* Mo(PhEt)2/purge/HCOOH/purge sequence for thermal Mo ALD on Mo(111), doses: 10 Pa for 2 s then 100 Pa for 10 s, with 5 s purges, PhEt: ethylbenzene: a mean-field microkinetic model on optB88-vdW//rev-vdW-DF2 (worse than guessing on published processes) (remark: this model missed its lab check; the precursor already loosens a ligand as it lands; the model has no sink for the precursor's carbon, so any that stays limits growth; saturation is unsure, as dense layers rebuild the surface; self-limited growth, with solid MoO2 favoured; growth that counts as self-limited may still rise with the dose) net Mo growth per cycle (200 °C) 17 atoms/nm²
* thermal MoSi₂ ALD cycle MoF₆/purge/SiH₃N(CH₃)₂/purge on Si-terminated hex-MoSi₂(101̄1), doses: 10 Pa for 2 s then 100 Pa for 10 s, with 5 s purges: a mean-field microkinetic model on optB88-vdW//rev-vdW-DF2 (worse than guessing on published processes) (remark: this model missed its lab check; saturation is unsure, as dense layers rebuild the surface; self-limited growth, off the film's composition, with solid Si3N4 favoured) net Mo growth per cycle (200 °C) 0.23 atoms/nm², net Si growth per cycle (200 °C) 0.00 atoms/nm²
* thermal ALD of Mo5Si3 on Si-terminated Mo5Si3(110) from MoH2Cp2, then SiHCl3, then H2, doses: 10 Pa for 2 s then 100 Pa for 10 s then 100 Pa for 10 s, with 5 s purges: a mean-field microkinetic model on RPBE//rev-vdW-DF2 (worse than guessing on published processes) (remark: this model missed its lab check; the model has no sink for the precursor's carbon, so any that stays limits growth; some by-products' volatility is assumed; no growth of Mo5Si3; that may be false, as this functional puts deposition too far uphill) net Mo growth per cycle (400 °C) 0.00 atoms/nm², net Si growth per cycle (400 °C) 0.071 atoms/nm²